Formula, Case, Functional, Remark, Mean ICOHP for Br-Ge pairs where the added Br binds to 1 Ge [eV], "avg. Br-Ge bond order from ICOBI, added Br on 1 Ge"
"Ge(111), with one H on each top Ge atom, after replacing 4.8 H per nm² by Br", 1.25 nm² cell, r2SCAN+rVV10, from a provisional projection, -5.65, 0.91